Relaxed structures from a DFT study of Ni on Ga's site in GaAs (F-43m)

They can include metastable forms and reference structures, such as a clean host or a free molecule. Learned potentials proposed many of the starting structures, and made any amorphous part.

A periodic cell (As128Ga127Ni, net moment 3 μB), relaxed in DD-r2SCAN (8.6% exact exchange):
256
Lattice="-11.3152 11.3152 11.3152 11.3152 -11.3152 11.3152 11.3152 11.3152 -11.3152" pbc="T T T"
Ga 11.315 8.486 -8.486
Ga 8.486 11.316 -8.487
As 7.071 7.072 -7.071
As 12.73 7.072 -7.071
As 9.899 9.901 -7.071
As 7.072 12.73 -7.071
Ga 5.658 5.657 -5.657
Ga 11.314 5.657 -5.658
Ga 8.484 8.486 -5.655
Ga 5.657 11.315 -5.656
As 7.072 4.241 -4.243
As 12.73 4.242 -4.244
As 4.242 7.071 -4.242
As 9.9 7.072 -4.243
As 7.068 9.9 -4.239
As 4.242 12.729 -4.241
Ga 5.657 2.829 -2.828
Ga 16.972 2.829 -2.828
Ga 2.827 5.659 -2.826
Ga 8.486 5.657 -2.829
Ga 14.144 5.657 -2.828
Ga 5.652 8.485 -2.823
Ga 11.315 8.486 -2.828
Ga 2.827 11.314 -2.825
Ga 8.485 11.315 -2.828
Ga 5.657 14.144 -2.828
Ga 2.829 16.972 -2.828
As 1.414 1.415 -1.413
As 7.072 1.414 -1.416
As 12.73 1.413 -1.415
As 18.387 1.416 -1.413
As 4.242 4.244 -1.413
As 9.901 4.24 -1.418
As 15.559 4.244 -1.413
As 1.413 7.073 -1.409
As 7.071 7.071 -1.413
As 12.729 7.071 -1.414
As 4.234 9.899 -1.405
As 9.9 9.901 -1.414
As 1.413 12.721 -1.405
As 7.07 12.729 -1.413
As 4.242 15.557 -1.413
As 1.414 18.387 -1.414
Ga -0.001 0 0.001
Ga 5.658 0 0
Ga 11.314 -0.001 0
Ga 16.973 0.001 0
Ga 2.827 2.831 0.002
Ga 8.486 2.828 0
Ga 14.144 2.829 0
Ga -0.006 5.677 0.019
Ga 5.654 5.659 0.002
Ga 11.315 5.656 -0.001
Ga 2.809 8.492 0.019
Ga 8.485 8.487 0.001
Ga 0.005 11.296 0.02
Ga 5.654 11.314 0.002
Ga 2.827 14.141 0.002
Ga 0 16.972 0.001
As 1.415 -1.414 1.414
As 7.071 -1.414 1.415
As 12.73 -1.414 1.415
As 18.386 -1.415 1.414
As -1.414 1.415 1.415
As 4.242 1.415 1.414
As 9.9 1.415 1.415
As 15.561 1.418 1.415
As 1.413 4.248 1.416
As 7.071 4.244 1.414
As 12.729 4.243 1.415
As 4.238 7.073 1.416
As 9.9 7.071 1.414
As 7.071 9.9 1.415
As -1.414 12.725 1.416
As 4.234 12.721 1.416
As 1.413 15.557 1.415
As 7.068 15.555 1.415
As -1.416 18.387 1.414
As -1.362 7.125 1.468
As 1.361 9.848 1.468
Ga 5.657 -2.829 2.829
Ga 11.315 -2.829 2.829
Ga 16.972 -2.829 2.829
Ga 2.828 0.001 2.83
Ga 8.484 0.002 2.829
Ga 14.145 0.002 2.829
Ga -0.001 2.833 2.829
Ga 5.651 2.834 2.828
Ga 11.315 2.829 2.829
Ga 16.978 2.834 2.831
Ga -2.81 5.677 2.823
Ga 2.809 5.677 2.835
Ga 8.485 5.658 2.83
Ga 14.144 5.658 2.829
Ni 0 8.486 2.83
Ga 5.653 8.486 2.829
Ga 11.315 8.486 2.829
Ga -2.81 11.296 2.835
Ga 2.809 11.296 2.823
Ga 8.485 11.315 2.829
Ga 0 14.14 2.829
Ga 5.652 14.138 2.831
Ga -2.829 16.972 2.83
Ga 2.828 16.972 2.829
As 7.071 -4.244 4.244
As 12.73 -4.244 4.244
As 4.243 -1.415 4.244
As 9.899 -1.414 4.244
As 15.558 -1.414 4.244
As 1.413 1.415 4.243
As 7.068 1.418 4.243
As 12.729 1.414 4.244
As -1.414 4.248 4.242
As 9.9 4.243 4.244
As 15.559 4.244 4.244
As 4.234 4.252 4.242
As -4.239 7.073 4.242
As 1.361 7.124 4.191
As 7.07 7.072 4.243
As 12.729 7.071 4.245
As -1.362 9.848 4.191
As 4.238 9.9 4.242
As 9.9 9.901 4.245
As -4.235 12.721 4.242
As 1.413 12.725 4.242
As 7.071 12.728 4.244
As -1.414 15.557 4.243
As 4.242 15.557 4.244
Ga 0.005 5.677 5.639
Ga -2.81 8.492 5.639
Ga 2.809 8.481 5.639
Ga -0.006 11.296 5.639
Ga 5.658 -5.658 5.659
Ga 11.314 -5.657 5.659
Ga 2.83 -2.829 5.66
Ga 8.486 -2.83 5.659
Ga 14.143 -2.828 5.659
Ga 0 0.001 5.658
Ga 5.657 0.001 5.658
Ga 11.315 -0.001 5.659
Ga -2.828 2.831 5.657
Ga 2.827 2.832 5.657
Ga 8.485 2.829 5.658
Ga 14.144 2.828 5.659
Ga -5.655 5.659 5.657
Ga 5.654 5.659 5.657
Ga 11.314 5.656 5.66
Ga 8.485 8.486 5.658
Ga -5.655 11.314 5.657
Ga 5.654 11.314 5.657
Ga -2.828 14.141 5.657
Ga 2.827 14.141 5.657
As 7.072 -7.071 7.074
As 12.73 -7.071 7.073
As 4.246 -4.243 7.076
As 9.901 -4.243 7.073
As 1.414 -1.415 7.073
As 7.072 -1.414 7.073
As 12.729 -1.415 7.073
As -1.415 1.415 7.071
As 4.242 1.416 7.072
As 9.9 1.413 7.073
As -4.243 4.244 7.072
As 7.07 4.244 7.072
As 12.729 4.239 7.076
As 1.412 4.252 7.064
As -7.072 7.071 7.071
As -1.414 7.073 7.068
As 4.234 7.073 7.064
As 9.9 7.071 7.073
As -4.235 9.899 7.064
As 1.413 9.9 7.068
As 7.071 9.901 7.071
As -7.071 12.729 7.072
As -1.414 12.721 7.064
As 4.242 12.729 7.072
Ga 11.316 -8.481 8.492
Ga 8.487 -5.656 8.49
Ga 5.663 -2.828 8.492
Ga 11.315 -2.829 8.491
Ga 2.829 0.001 8.486
Ga 8.487 -0.002 8.489
Ga -0.002 2.834 8.481
Ga 5.657 2.829 8.487
Ga 11.313 2.823 8.492
Ga -2.828 5.659 8.484
Ga 2.827 5.659 8.484
Ga 8.485 5.657 8.486
Ga -5.652 8.485 8.481
Ga -0.001 8.486 8.483
Ga 5.652 8.488 8.481
Ga 11.315 8.486 8.487
Ga -8.486 11.315 8.486
Ga -2.828 11.314 8.484
Ga 2.827 11.314 8.484
Ga 8.486 11.316 8.487
Ga 0.001 14.138 8.481
As 9.902 -7.063 9.91
As 7.08 -4.242 9.91
As 4.244 -1.414 9.902
As 9.902 -1.416 9.906
As 1.414 1.418 9.898
As 7.072 1.414 9.902
As -1.415 4.244 9.9
As 4.242 4.244 9.9
As 9.9 4.242 9.902
As -4.243 7.071 9.9
As 1.413 7.072 9.9
As 7.068 7.072 9.898
As -7.069 9.9 9.898
As -1.414 9.9 9.9
As 4.242 9.901 9.9
As 9.9 9.901 9.901
Ga 8.487 -8.483 11.317
Ga 5.66 -5.656 11.317
Ga 2.829 -2.83 11.316
Ga 8.505 -2.835 11.335
Ga -0.001 0.002 11.314
Ga 5.66 -0.002 11.317
Ga -2.83 2.828 11.315
Ga 2.829 2.829 11.315
Ga 8.487 2.826 11.317
Ga -5.658 5.657 11.315
Ga 0 5.658 11.315
Ga 5.657 5.657 11.315
Ga -8.485 8.486 11.314
Ga -2.829 8.487 11.315
Ga 2.828 8.486 11.315
Ga 8.484 8.486 11.314
As 7.08 -7.063 12.731
As 4.244 -4.243 12.731
As 1.414 -1.414 12.729
As 7.076 -1.416 12.731
As -1.415 1.414 12.73
As 4.244 1.413 12.73
As 1.414 4.243 12.73
As 7.073 4.242 12.73
As -7.072 7.072 12.73
As -1.416 7.071 12.73
As 4.243 7.071 12.73
Ga 5.661 -2.829 14.144
Ga 2.829 -0.001 14.145
Ga 0 2.829 14.144
Ga 5.663 2.823 14.143
Ga -2.831 5.656 14.145
Ga 2.83 5.655 14.144
As 4.244 -1.415 15.558
As 1.414 1.414 15.559
As -1.415 4.243 15.559
As 4.246 4.239 15.559
Ga 2.829 -2.828 16.973
Ga 0 0.002 16.975
Ga -2.83 2.829 16.974
Ga 2.829 2.828 16.974
As 1.414 -1.414 18.388
As -1.415 1.418 18.391

A periodic cell (As128Ga127Ni, charge -1, net moment 2 μB), relaxed in DD-r2SCAN (8.6% exact exchange):
256
Lattice="-11.3152 11.3152 11.3152 11.3152 -11.3152 11.3152 11.3152 11.3152 -11.3152" pbc="T T T"
Ga 11.346 8.531 -8.525
Ga 8.531 11.346 -8.525
As 7.076 7.076 -7.075
As 12.725 7.085 -7.084
As 9.905 9.905 -7.085
As 7.084 12.725 -7.084
Ga 5.661 5.662 -5.661
Ga 11.319 5.667 -5.666
Ga 8.495 8.496 -5.669
Ga 5.667 11.319 -5.666
As 7.071 4.244 -4.244
As 12.729 4.248 -4.246
As 4.244 7.072 -4.244
As 9.901 7.075 -4.247
As 7.075 9.902 -4.247
As 4.247 12.73 -4.246
Ga 5.651 2.831 -2.829
Ga 11.317 2.831 -2.83
Ga 16.987 2.819 -2.818
Ga 2.83 5.652 -2.829
Ga 8.488 5.66 -2.832
Ga 14.148 5.655 -2.828
Ga 5.66 8.488 -2.832
Ga 11.317 8.487 -2.832
Ga 2.831 11.317 -2.83
Ga 8.487 11.318 -2.832
Ga 5.655 14.149 -2.828
Ga 2.818 16.987 -2.818
As 7.067 1.414 -1.414
As 12.731 1.416 -1.414
As 4.245 4.246 -1.411
As 9.901 4.244 -1.415
As 15.563 4.24 -1.414
As 1.414 7.068 -1.414
As 7.074 7.075 -1.415
As 12.731 7.072 -1.415
As 4.244 9.901 -1.415
As 9.901 9.902 -1.416
As 1.415 12.732 -1.414
As 7.071 12.732 -1.415
As 4.239 15.564 -1.414
As 1.372 1.373 -1.318
Ga 5.644 0.003 0.003
Ga 11.316 -0.001 -0.001
Ga 2.817 2.817 -0.015
Ga 8.483 2.828 -0.003
Ga 14.149 2.828 0.002
Ga 0.002 5.645 0.003
Ga 5.658 5.658 -0.004
Ga 11.316 5.658 0
Ga 2.827 8.484 -0.003
Ga 8.488 8.488 0
Ga 5.657 11.317 0
Ga 11.314 11.314 0.001
Ga 2.827 14.149 0.002
As 7.067 -1.414 1.415
As 12.731 -1.415 1.416
As 1.373 -1.319 1.373
As -1.319 1.373 1.373
As 4.239 1.419 1.419
As 9.899 1.411 1.412
As 15.564 1.413 1.413
As 1.419 4.24 1.419
As 7.071 4.243 1.413
As 12.731 4.243 1.415
As -1.415 7.068 1.415
As 4.242 7.072 1.413
As 9.902 7.073 1.415
As 1.411 9.9 1.412
As 7.072 9.902 1.415
As -1.415 12.732 1.416
As 4.243 12.732 1.415
As 1.412 15.565 1.413
Ga 5.651 -2.83 2.831
Ga 11.317 -2.831 2.831
Ga 16.987 -2.818 2.819
Ga 2.817 -0.016 2.818
Ga 8.483 -0.003 2.828
Ga 14.149 0.002 2.828
Ga -0.016 2.817 2.818
Ga 5.654 2.825 2.825
Ga 11.315 2.824 2.824
Ga 16.98 2.829 2.829
Ga -2.83 5.652 2.831
Ga 2.824 5.655 2.825
Ga 8.485 5.655 2.825
Ga 14.144 5.66 2.832
Ga -0.004 8.484 2.828
Ga 5.655 8.485 2.825
Ga 11.314 8.487 2.833
Ga -2.831 11.317 2.831
Ga 2.823 11.316 2.824
Ga 8.487 11.315 2.833
Ga 0.001 14.149 2.828
Ga 5.659 14.145 2.832
Ga -2.819 16.987 2.819
Ga 2.829 16.981 2.829
As 7.071 -4.244 4.244
As 12.729 -4.247 4.248
As 4.245 -1.411 4.246
As 9.901 -1.415 4.244
As 15.563 -1.414 4.24
As 1.419 1.419 4.24
As 7.071 1.412 4.243
As 12.731 1.415 4.243
As -1.412 4.246 4.246
As 4.241 4.242 4.242
As 9.899 4.235 4.235
As 15.56 4.243 4.244
As -4.244 7.072 4.244
As 1.412 7.072 4.243
As 7.068 7.068 4.237
As 12.73 7.074 4.247
As -1.416 9.901 4.244
As 4.234 9.9 4.235
As 9.9 9.901 4.248
As -4.247 12.73 4.248
As 1.414 12.732 4.243
As 7.073 12.731 4.247
As -1.415 15.564 4.24
As 4.243 15.561 4.244
Ga 0.002 0.003 5.645
Ga 11.311 5.649 5.649
Ga 5.648 11.312 5.649
Ga 5.661 -5.661 5.662
Ga 11.319 -5.667 5.668
Ga 2.83 -2.83 5.652
Ga 8.488 -2.832 5.66
Ga 14.148 -2.828 5.656
Ga 5.658 -0.004 5.659
Ga 11.316 0 5.658
Ga -2.83 2.831 5.652
Ga 2.824 2.825 5.655
Ga 8.485 2.825 5.655
Ga 14.144 2.832 5.66
Ga -5.662 5.662 5.662
Ga -0.005 5.658 5.659
Ga 5.653 5.654 5.654
Ga -2.833 8.488 5.66
Ga 2.824 8.485 5.655
Ga 8.48 8.481 5.655
Ga -5.667 11.319 5.668
Ga -0.001 11.317 5.658
Ga 11.313 11.314 5.673
Ga -2.828 14.149 5.656
Ga 2.831 14.145 5.66
As 7.076 -7.075 7.077
As 12.725 -7.085 7.085
As 4.244 -4.244 7.072
As 9.901 -4.247 7.075
As 1.414 -1.414 7.068
As 7.074 -1.416 7.075
As 12.731 -1.415 7.072
As -1.415 1.414 7.068
As 4.242 1.412 7.072
As 9.902 1.415 7.073
As -4.244 4.244 7.072
As 1.412 4.243 7.072
As 7.068 4.237 7.069
As 12.73 4.247 7.074
As -7.076 7.076 7.076
As -1.416 7.075 7.075
As 4.237 7.068 7.069
As 9.895 7.054 7.054
As -4.248 9.902 7.075
As 1.414 9.902 7.073
As 7.053 9.895 7.054
As 12.722 9.904 7.092
As -7.085 12.725 7.085
As -1.415 12.732 7.072
As 4.247 12.731 7.074
As 9.903 12.723 7.092
Ga 11.346 -8.525 8.532
Ga 8.495 -5.669 8.496
Ga 5.66 -2.832 8.489
Ga 11.317 -2.832 8.488
Ga 2.827 -0.003 8.484
Ga 8.488 -0.001 8.488
Ga -0.004 2.828 8.484
Ga 5.655 2.825 8.485
Ga 11.314 2.833 8.488
Ga -2.833 5.66 8.489
Ga 2.824 5.655 8.486
Ga 8.48 5.654 8.481
Ga -5.669 8.496 8.496
Ga -0.001 8.488 8.488
Ga 5.654 8.481 8.481
Ga 11.278 8.482 8.483
Ga -8.525 11.346 8.531
Ga -2.833 11.318 8.488
Ga 2.833 11.315 8.488
Ga 8.482 11.278 8.482
As 9.905 -7.085 9.906
As 7.075 -4.247 9.902
As 4.244 -1.415 9.902
As 9.901 -1.416 9.902
As 1.411 1.411 9.9
As 7.072 1.415 9.903
As -1.416 4.244 9.902
As 4.235 4.235 9.9
As 9.9 4.247 9.901
As -4.248 7.075 9.902
As 1.414 7.073 9.903
As 7.053 7.054 9.895
As 12.722 7.092 9.904
As -7.085 9.905 9.906
As -1.417 9.902 9.902
As 4.247 9.901 9.901
As 9.882 9.883 9.883
As 7.091 12.723 9.904
Ga 8.531 -8.525 11.347
Ga 5.667 -5.667 11.32
Ga 2.831 -2.831 11.317
Ga 8.487 -2.832 11.318
Ga 5.657 0 11.317
Ga 11.314 0.001 11.314
Ga -2.831 2.831 11.317
Ga 2.823 2.824 11.316
Ga 8.487 2.833 11.315
Ga 5.648 5.648 11.312
Ga -5.667 5.667 11.32
Ga -0.001 5.658 11.317
Ga 11.313 5.673 11.314
Ga -8.525 8.531 11.347
Ga -2.833 8.487 11.318
Ga 2.833 8.487 11.315
Ga 8.482 8.482 11.279
Ga 5.672 11.314 11.314
Ni 11.255 11.255 11.255
As 7.084 -7.085 12.725
As 4.247 -4.247 12.73
As 1.415 -1.415 12.732
As 7.071 -1.415 12.732
As -1.415 1.416 12.732
As 4.243 1.415 12.732
As -4.247 4.248 12.73
As 1.414 4.243 12.732
As 7.073 4.247 12.731
As -7.085 7.085 12.725
As -1.415 7.072 12.732
As 4.247 7.074 12.731
As 9.903 7.092 12.723
As 7.091 9.904 12.723
Ga 5.655 -2.828 14.149
Ga 2.827 0.002 14.15
Ga 0.001 2.828 14.15
Ga 5.659 2.832 14.145
Ga -2.828 5.655 14.149
Ga 2.831 5.66 14.145
As 4.239 -1.414 15.564
As 1.412 1.413 15.565
As -1.415 4.24 15.564
As 4.243 4.243 15.561
Ga 2.818 -2.818 16.988
Ga -2.819 2.819 16.988
Ga 2.829 2.829 16.981

A periodic cell (As128Ga127Ni, charge -2, net moment 1 μB), relaxed in DD-r2SCAN (8.6% exact exchange):
256
Lattice="-11.3152 11.3152 11.3152 11.3152 -11.3152 11.3152 11.3152 11.3152 -11.3152" pbc="T T T"
As 12.731 7.07 -7.072
As 9.899 9.902 -7.082
Ga 5.664 5.663 -5.664
Ga 8.491 8.489 -5.664
Ga 14.148 8.478 -5.655
Ga 11.312 11.31 -5.664
Ga 8.482 14.142 -5.663
As 7.072 4.243 -4.244
As 4.251 7.079 -4.245
As 9.903 7.071 -4.244
As 15.563 7.063 -4.242
As 7.075 9.903 -4.246
As 4.243 12.73 -4.243
As 9.898 12.726 -4.246
Ga 11.323 2.827 -2.825
Ga 17.017 2.784 -2.766
Ga 8.487 5.657 -2.828
Ga 14.149 5.652 -2.819
Ga 5.662 8.491 -2.83
Ga 11.314 8.487 -2.826
Ga 2.828 11.315 -2.827
Ga 8.486 11.315 -2.827
Ga 5.657 14.144 -2.825
Ga 2.819 16.982 -2.818
As 12.739 1.414 -1.414
As 4.238 4.24 -1.416
As 9.902 4.242 -1.414
As 15.561 4.24 -1.413
As 7.072 7.072 -1.413
As 12.728 7.073 -1.413
As 4.243 9.9 -1.412
As 9.899 9.902 -1.41
As 1.415 12.731 -1.412
As 7.072 12.729 -1.41
As 4.242 15.559 -1.412
Ga 11.322 0.003 -0.001
Ga 16.995 0.054 -0.022
Ga 2.81 2.813 -0.015
Ga 8.484 2.824 -0.004
Ga 14.148 2.834 0.009
Ga 19.746 2.805 -0.022
Ga 5.652 5.652 -0.004
Ga 11.311 5.663 0.006
Ga 16.967 5.653 0.009
Ga 2.823 8.48 -0.003
Ga 8.483 8.488 0.008
Ga -0.001 11.312 0
Ga 5.659 11.312 0.009
Ga 2.833 14.142 0.008
Ga 0.003 16.984 0.003
Ga 5.659 16.968 0.008
Ga 2.817 19.798 0.003
As 7.07 -1.417 1.415
As 12.735 -1.413 1.412
As 4.236 1.411 1.41
As 9.902 1.414 1.415
As 15.548 1.416 1.427
As 21.21 1.414 1.392
As 1.407 4.236 1.408
As 7.069 4.234 1.407
As 12.725 4.247 1.419
As 4.239 7.068 1.411
As 9.899 7.075 1.421
As 1.413 9.899 1.414
As 7.072 9.901 1.424
As -1.413 12.731 1.415
As 4.248 12.729 1.424
As 1.416 15.559 1.417
As 7.072 15.553 1.424
As 4.242 18.385 1.417
As 1.402 21.222 1.403
Ga 11.321 -2.825 2.824
Ga 2.819 -0.01 2.82
Ga 8.486 -0.001 2.829
Ga 14.139 0.009 2.834
Ga 19.799 0.002 2.804
Ga -0.016 2.813 2.811
Ga 5.651 2.822 2.823
Ga 11.311 2.834 2.835
Ga 16.964 2.837 2.828
Ga 2.82 5.649 2.821
Ga 8.476 5.653 2.825
Ga 14.135 5.666 2.838
Ga -0.004 8.48 2.824
Ga 5.652 8.478 2.834
Ga 11.299 8.502 2.849
Ga -2.828 11.315 2.829
Ga 2.834 11.306 2.835
Ga 0.007 14.142 2.834
Ga -2.819 16.982 2.82
Ga 2.836 16.965 2.837
Ga 0.003 19.798 2.818
Ga 8.488 11.313 2.855
Ga 5.676 14.125 2.854
As 12.733 -4.239 4.239
As 18.39 -4.239 4.237
As 4.242 -1.417 4.242
As 9.901 -1.416 4.244
As 15.561 -1.412 4.238
As 1.409 1.411 4.237
As 7.071 1.414 4.243
As 18.386 1.415 4.236
As -1.417 4.24 4.238
As 4.237 4.236 4.238
As 9.898 4.248 4.247
As 1.41 7.068 4.239
As 7.07 7.059 4.233
As -1.413 9.9 4.244
As 4.246 9.899 4.247
As -4.243 12.73 4.243
As 1.423 12.729 4.249
As -1.413 15.559 4.242
As 12.722 1.416 4.252
As 15.552 4.249 4.251
As -4.246 7.079 4.252
As 12.723 7.078 4.251
As 9.897 9.904 4.27
As 7.081 12.72 4.275
As 4.25 15.551 4.251
Ga 5.649 5.659 5.65
Ga 8.489 -2.837 5.66
Ga 14.149 -2.825 5.653
Ga 5.657 -0.004 5.657
Ga 11.31 0.001 5.663
Ga 16.974 0.004 5.652
Ga 2.822 2.822 5.652
Ga 8.482 2.835 5.66
Ga 14.138 2.835 5.664
Ga -5.664 5.663 5.664
Ga -0.005 5.652 5.653
Ga 11.299 5.675 5.674
Ga -2.831 8.491 5.663
Ga 2.833 8.478 5.653
Ga 8.431 8.509 5.681
Ga 14.126 8.501 5.674
Ga 0.008 11.312 5.66
Ga 5.702 11.252 5.702
Ga -2.826 14.144 5.657
Ga 2.853 14.125 5.677
Ga 5.676 16.947 5.677
Ga 0.007 16.968 5.66
As 12.742 -7.062 7.071
As 9.9 -4.253 7.073
As 1.415 -1.417 7.071
As 7.072 -1.419 7.073
As 12.729 -1.416 7.073
As 4.243 1.414 7.071
As 9.898 1.418 7.076
As -4.245 4.243 7.073
As 1.406 4.234 7.07
As 12.725 4.249 7.076
As 7.071 4.251 7.072
As -1.414 7.072 7.073
As 4.233 7.059 7.071
As 9.895 7.095 7.072
As 15.552 7.076 7.076
As -4.247 9.903 7.076
As 1.423 9.901 7.073
As 7.136 9.927 7.136
As 12.706 9.906 7.072
As -1.411 12.729 7.073
As 4.274 12.72 7.081
As 9.874 12.665 7.136
As 7.081 15.527 7.081
As 1.423 15.553 7.073
Ga 5.681 8.509 8.432
Ni 8.432 11.369 8.434
Ga 8.488 -5.684 8.489
Ga 14.148 -5.654 8.477
Ga 5.659 -2.837 8.49
Ga 11.313 -2.837 8.483
Ga 2.828 -0.001 8.487
Ga 8.486 -0.001 8.486
Ga -0.005 2.824 8.485
Ga 5.659 2.835 8.483
Ga 11.312 2.836 8.492
Ga -2.829 5.657 8.488
Ga 2.824 5.653 8.477
Ga 8.484 5.683 8.485
Ga -5.665 8.489 8.492
Ga 0.007 8.488 8.483
Ga 11.261 8.54 8.532
Ga -2.828 11.315 8.486
Ga 2.854 11.313 8.489
Ga -5.664 14.142 8.483
As 9.801 10 9.802
As 9.897 -7.098 9.897
As 7.072 -4.253 9.901
As 12.726 -4.25 9.9
As 4.243 -1.416 9.901
As 9.899 -1.418 9.9
As 1.414 1.414 9.902
As 7.075 1.417 9.898
As -1.414 4.242 9.903
As 4.246 4.248 9.899
As 9.899 4.253 9.9
As -4.245 7.071 9.903
As 1.42 7.075 9.899
As 7.072 7.095 9.895
As 12.717 7.084 9.895
As -7.083 9.902 9.9
As -1.411 9.902 9.9
As 4.269 9.904 9.897
As -4.247 12.726 9.898
As 7.135 12.665 9.875
Ga 11.299 -5.678 11.299
Ga 2.823 -2.825 11.322
Ga 8.483 -2.837 11.314
Ga -0.002 0.003 11.323
Ga 5.662 0.001 11.311
Ga -2.826 2.827 11.324
Ga 2.834 2.834 11.311
Ga 8.491 2.836 11.313
Ga 0.006 5.663 11.312
Ga 5.673 5.675 11.3
Ga -2.827 8.487 11.315
Ga 2.848 8.502 11.3
Ga 8.531 8.54 11.262
Ga -5.665 11.31 11.313
Ga 11.261 11.27 11.262
As 7.07 -7.062 12.742
As 4.239 -4.239 12.734
As 9.899 -4.25 12.727
As 1.411 -1.413 12.736
As 7.072 -1.416 12.73
As -1.415 1.414 12.739
As 4.251 1.416 12.722
As 1.418 4.247 12.726
As 7.075 4.249 12.725
As -1.414 7.073 12.729
As 4.25 7.078 12.723
As 9.894 7.084 12.718
As 7.072 9.906 12.707
Ga 8.476 -5.654 14.149
Ga 2.833 0.01 14.14
Ga 0.008 2.834 14.149
Ga 5.664 2.835 14.138
Ga -2.82 5.652 14.15
Ga 2.837 5.666 14.136
Ga -5.656 8.478 14.149
Ga 5.673 8.501 14.127
Ga 5.652 -2.825 14.15
As 1.427 1.416 15.548
As 4.238 -1.412 15.562
As -1.414 4.24 15.562
As 4.25 4.249 15.553
As -4.243 7.063 15.564
Ga 5.651 0.004 16.975
Ga -0.023 0.054 16.996
Ga -2.767 2.784 17.017
Ga 2.827 2.837 16.965
Ga 0.008 5.653 16.968
As 4.235 1.415 18.387
Ga -0.023 2.805 19.747
Ga 2.803 0.002 19.8
As 1.391 1.414 21.21
